Calculated properties

crystal, space group, case, theory, remark, electron affinity [eV]
tetragonal In₂PBi(110) surface, "I-42d, No. 122", t_film = 8.9 Å, LDA, -, 4.08
Mg2GeSiN4, Pmn21, "(010) surface, 11.4 Å film", r²SCAN+D3(BJ)-ATM, -, 2.10
monoclinic HfZrVS₆, "Cm, No. 8", "isolated sheet, 1-layer slab", HSE06+D3(BJ), -, 5.71
orthorhombic RbHS (rubidium hydrogen sulfide), "Cmcm, No. 63", "(100) slab, t_film = 7.3 Å", r2SCAN, -, 0.97
monoclinic CuCd₂InSe₄(010) surface, "Cm, No. 8", t_film = 10.5 Å, r²SCAN+D3(BJ), -, 4.28
cubic Li₂O (lithia), "Fm-3m, No. 225", "(110) slab, t_film = 4.9 Å", PBEsol+D3(BJ), -, 1.69
monoclinic Cu₂HgSiSeTe₃(010) surface, "Cm, No. 8", t_film = 8.5 Å, r²SCAN+SOC, "doubtful: the cells may differ in a second way, such as a distortion that only some of them made, so their differences needn't come from the stated change", 4.23
tetragonal KAg₂SbSe₄(100) surface, "I-42m, No. 121", t_film = 14.0 Å, HSE06, -, 4.01